Simulation summary

sinoite (N$_2$OSi$_2$), H at an interstitial site neighboring B replacing Si, charge -1, spin 1/2, about C1 symmetry, nucleus: N with 3 Si at 1.72 Å, 2.63 Å from the atom with the most spin by DD-PBE0 on HSE06 geometries (remark: this charge is never the stable one) → ¹⁴N Fermi contact hyperfine constant 4.67 MHz, ¹⁴N anisotropic hyperfine constant b (A∥ = a + 2b) 1.57 MHz, C$_Q$(¹⁴N) -2.29 MHz, spin-up minus spin-down electron count in the atom's Voronoi cell 0.025 electrons
amorphous indium gallium zinc oxide with an atomic ratio of In:Ga:Zn = 1:3:2, O atom (bonded to 2 Ga and 1 Zn at 1.82 to 1.98 Å), defect-free, melt-quenched sample 4 by LAK on r²SCAN geometries (remark: such values missed their lab check; a learned potential made the glass) → NQCC C_Q for ¹⁷O 4.36 MHz
wurtzite-type GaN with scandium substituted on 33.3% of the cation sites, (0001) growth plane, -3% biaxial strain, one quasi-random Ga$_{32}$Sc$_{16}$N$_{48}$ simulation cell, free of domain walls by DFT-LDA (remark: the same calculation in r2SCAN+rVV10 missed its lab check) → effective thin-film piezoelectric coefficient d$_{33}$,f (substrate-clamped, along the surface normal) 2.68 pm/V
4H polytype of SiC (P6₃mc) with bismuth substituted for 6.25% of its silicon atoms (3.0×10²¹ dopants per cm³), neutral dopant in a periodic supercell, quasi-cubic site with 4 C neighbors, undoped r2SCAN lattice parameters, 3m site symmetry, without SOC by HSE06 on r²SCAN geometries (remark: this method missed its lab check; another form is close in energy, and other methods may prefer it) → optical effective mass of the undoped host in the rigid-band approximation at the same electron concentration 0.497 m_e, unscreened ħω_p (undoped host, rigid bands, same electron concentration) 2.90 eV